Calculated properties

## gaseous Cu(C2Me2), name: (2-butyne)copper
ωB97M-V//ωB97X-D3(BJ) results
remark: not checked against measurements
adiabatic ionization energy: 5.59 eV

## hydroxylated m-ZrO2(-111) at a bridging OH coverage of 4.5 nm⁻², C atom (in C2H3O2; bonded to 3 H and C) of reacted acetic acid (split into C2H3O2 (on Zr) and H (on O)), adsorption density 0.75 nm⁻²
HSE06 ΔSCF on r2SCAN+rVV10 geometries results
remark: its lab check passed, but had no case like this; other products may be lower
core-level C 1s binding energy (from the vacuum level of the adsorbate-free surface, calibrated to one measured line): 290.14 eV

## ZnGaInO4 (P2/m), V_O–Al_Ga, cation-ordered structure, O site coordinated by 1 Ga + 3 In (mean distance 2.15 Å), total magnetic moment 0 μB for q = +2 and 1 μB for q = +1
DD-r2SCAN + one-dimensional multiphonon theory with HSE06 coupling results
remark: one charge is never the lowest (negative U); the pair isn't bound at some charges; from an extrapolated curve; near or past the s-wave limit, so it only shows fast capture; such values missed their lab check badly, and real capture can be far faster
direct multiphonon capture cross-section at 300 K (electron capture at charge +2): 4.8e-12 cm²

## RuO4 adsorbed on hydroxylated bixbyite Y2O3(111), with 3.1 bridging OH per nm², coverage 0.52 per nm², intact
r2SCAN+rVV10 results
remark: the gap nearly closes, so it's sensitive to the cell and method
net Bader charge on the adsorbate: -0.48 e
vacuum level shift on adsorption: 0.57 eV

## the reaction 5/8 Mo3Si(s) + SiH2Cl2(g) → 3/8 Mo5Si3(s) + 1/2 SiCl4(g) + H2(g)
optB88-vdW//rev-vdW-DF2 results
remark: not checked against measurements
electronic reaction energy: -0.36 eV
reaction free energy with each gas at 1 bar (200 °C): -0.55 eV
reaction free energy with each gas at 1 bar (300 °C): -0.58 eV
reaction free energy with each gas at 1 bar (400 °C): -0.62 eV

## amorphous InGaZnO_x (In/Ga/Zn molar ratio 1/1/2), O atom (bonded to 2 Ga and 1 Zn; 3.57 Å from the defect) at interstitial H (charge +1; as a hydroxyl; nearest metals Zn at 2.3 Å, Zn at 2.5 Å, Ga at 2.5 Å, In at 2.9 Å and Ga at 3.0 Å)
LAK on r2SCAN geometries results
remark: such values missed their lab check; a learned potential made the glass
quadrupole coupling C_Q of ¹⁷O: 4.45 MHz

## clean Ru(0001) surface after uptake of 1.3 N atoms/nm², reaction 1/2 N2(g) → N(surface), 0.76 nm² slab cell
rev-vdW-DF2//r2SCAN+rVV10 results
remark: r2SCAN+rVV10 missed its lab check
mean reaction energy (from zero up to this coverage): -1.26 eV

## amorphous In-Ga-Zn oxide (In:Ga:Zn = 2:2:1), Ga atom (bonded to 6 O; to 5 O without the defect; 2.44 Å from the defect) at interstitial H (charge +1; as a hydroxyl; nearest metals Ga at 2.3 Å, Ga at 2.4 Å, Ga at 2.6 Å, Zn at 2.7 Å and In at 2.7 Å)
r2SCAN results
remark: such values missed their lab check; a learned potential made the glass
quadrupole coupling C_Q of ⁷¹Ga: -9.0 MHz
field-gradient asymmetry η: 0.28

## bare Mo(110), reaction Ru(EtCp)(dmpd) → C14H19Ru* + H* (by C-H scission; Ru(EtCp)(dmpd) = (2,4-dimethylpentadienyl)(ethylcyclopentadienyl)ruthenium), 1.12 nm² cell
r2SCAN+rVV10 results
Bader charge of the reacting Mo atom at the transition state: 0.26 e
Bader charge of the reacting C atom at the transition state: -0.38 e
Bader charge of the reacting H atom at the transition state: -0.17 e

## Nb(110) at a terrace loading of 7.3 F/nm², etch step *NbO + *F → NbOF(g) (the Nb is an adatom, and takes F from the terrace), 1.23 nm² slab cell
r2SCAN+rVV10 results
remark: not checked against measurements
reaction energy (to the adsorbed products, before desorption): 0.15 eV
reaction energy (to the adsorbed product in its lowest form found): -0.21 eV

## clean tungsten (110) surface, reaction HfI4 → HfI3* + I* at a full inhibitor layer of bis(dimethylamino)dimethylsilane (bound by SiMe2(NMe2)2 → SiC4H12N* + C2H6N*; 1.3 per nm²), 1.48 nm² surface unit cell, gas-phase pressure of 10 Pa
transition-state theory on rev-vdW-DF2//r2SCAN+rVV10 results
remark: not checked against measurements; from a constrained structure, not a true saddle; the inhibitors move aside, over an unknown barrier; the rate leaves out the wait in a deeper state, so may be far too fast; the top may be a constrained point on the way into the layer; with estimated vibrations
log10 of the net rate per site in s⁻¹, ignoring competing reactions (150 °C): -11.3
log10 of the net rate per site in s⁻¹, ignoring competing reactions (250 °C): -9.3
log10 of the net rate per site in s⁻¹, ignoring competing reactions (350 °C): -8.0

## dissociation of Al(N(CH3)2)2(Me-amd)* into Al(N(CH3)2)(Me-amd)* and N(CH3)2* on Al/Ir-terminated IrAl(110), Me-amd: N,N'-dimethylacetamidinate
optB88-vdW//rev-vdW-DF2 results
remark: this method puts whole depositions too far uphill
reaction energy (each species adsorbed separately): -0.14 eV

## argutite (GeO2), W_Ge, charge +2, atom: Ge with 6 O at 1.84 to 1.95 Å, 3.0 Å from the defect
HSE06 ΔSCF on r2SCAN geometries results
remark: such values missed their lab check
core-level Ge 2p binding-energy shift (relative to the perfect crystal): 0.88 eV

## TiSi2 (Fddd), S migration by the interstitial mechanism, at rest S takes a site of Si and pushes that atom out, at the highest saddle for diffusion in three dimensions, S next to 4 Si and 5 Ti, host Si displaced off the lattice sites
r2SCAN results
remark: rough, from a coarse k-mesh
relaxation volume: 17.0 Å³

## a (111) superlattice of perovskite SrTiO3 and LaScO3, 2 and 2 cation planes in turn, stress-free, space group P1
r2SCAN+rVV10 results
remark: not checked against measurements
effective coordination number of La: 7.7
largest displacement of La from its ideal site: 0.22 Å
mean bond length of Ti: 1.960 Å
shortest bond of Ti: 1.870 Å
effective coordination number of Ti: 5.8
largest displacement of Ti from its ideal site: 0.10 Å

## alpha-Ge, B_i, +1 charge state, 1 × 10²⁰ defects per cm³, excluding phonon scattering by free carriers
PBEsol (partly with r2SCAN force constants) + T-matrix and Boltzmann transport results
remark: the same calculation in r2SCAN missed its lab check on dopants that give free carriers; from a small supercell, whose images affect the defect strongly; the host's gap nearly or wholly closes in this functional; the force constants are rough
lattice thermal conductivity at 200 K: 53.1 W/(m K)
lattice thermal conductivity at 400 K: 26.9 W/(m K)
lattice thermal conductivity at 600 K: 17.9 W/(m K)